Computed values

| Compound | Space group | Case | Method | Remark | Result |
|---|---|---|---|---|---|
| Al₈C₃N₄ | R-3m | substitutional arsenic impurity at the aluminum site (next to 1 N), 1-in-24 replacement | rev-vdW-DF2 | - | density of states within about 0.4 eV of the Fermi level 0.126 states/eV per atom |
| S₃TeZn₄ | P-4m2 | - | r²SCAN+SOC | - | computed widest gap near the Fermi level 1.472 eV; computed gap between filled and empty levels 1.472 eV |
| Ga₃NPSb (11-20) | P3m1 | slab thickness = 3.7 Å | DFT-r2SCAN | - | electron affinity 3.47 eV |
| Ag₃Pt | Pm-3m | substitutional indium impurity at the silver site, 1-in-24 replacement | DFT-r2SCAN | - | substitution energy -1.14 eV |
| AgTlO2 | R-3m | Au substituting for Ag, 25% Au | DFT-r2SCAN | - | lattice constant a 3.432 Å; lattice constant c 19.14 Å; mean distance from the doped site to its 2 nearest neighbours 2.008 Å; change in volume per atom -0.009 % |
| HfPd₄Zn₅ (101) | P4/mmm | slab thickness = 6.0 Å | DFT-PBEsol | - | surface energy 1.78 J/m2 |
| K3Au3As2 | R-3m | neutral K vacancy (18-fold site), 32-atom cell | DFT-HSE06 | - | computed widest gap near the Fermi level 1.552 eV; computed gap between filled and empty levels 0.000 eV |
| Sc3Ru2Co | C2/m | Mo substituting for Ru, 1 in 8 | r²SCAN+rVV10 | doubtful: it includes the strain energy of another functional's geometry | substitution energy 2.28 eV |